Q: What does rev-vdW-DF2 give for outward carbon transport at the (111)-oriented iridium surface (C_sub → C_ads at 1.7 atoms nm⁻², minimum-energy sites, subsurface site taken within the first 2.15 Å)?
A: The overall energy barrier without zero-point correction is 0.41 eV, the zero-point energy (ZPE) contribution to the activation barrier is -0.01 eV and the prefactor of the rate constant at 300 °C is 7e+12 s⁻¹.

Task: estimate the rev-vdW-DF2//r2SCAN+rVV10 result for the etch step (*O)3Si(OH) + H2O(g) + NH3(g) → (*O)2Si(OH)2 + *OH + NH3(g) (H2O breaking the Si-O back bond, with NH3 as the proton's relay) on amorphous SiO2 with 4.1 OH per nm² (at the Si that starts bonded to O at 1.59, O at 1.62, O at 1.64 and O at 1.65 Å, whose 1.62 Å bond breaks, 1.45 nm² cell) (remark: r2SCAN+rVV10 missed its lab check on barriers; a better way to the gas may need less; one patch of a glass that a learned potential made; one site of one small amorphous model; the saddle covers only part of the step; the surface is metastable, as it has a lower form).
Answer: overall energy barrier (largest increase from any state to a subsequent one, including desorption) 1.75 eV

Task: estimate the BEEF-vdW on rescaled rev-vdW-DF2 geometries result for outward hydrogen transport at the (0001)-oriented ruthenium surface (H_sub → H_ads at 1.7 atoms nm⁻², minimum-energy sites, subsurface site taken within the first 2.15 Å).
Answer: overall energy barrier without zero-point correction 0.02 eV

Task: estimate the RPBE on rescaled rev-vdW-DF2 geometries result for outward migration of atomic hydrogen at the silicon-terminated (111) surface of CoSi₂ (hydrogen overlayer of 10.1 atoms/nm² (5 per cell), most loosely bound atom migrating from its most stable interstitial site in the top 2.58 Å to its most stable adsorption site, others left adsorbed) (remark: not checked against measurements; the thin clean slab is slightly more stable with its upper planes slid; the saddle leads to a state with another adatom moved).
Answer: overall energy barrier without zero-point correction 0.49 eV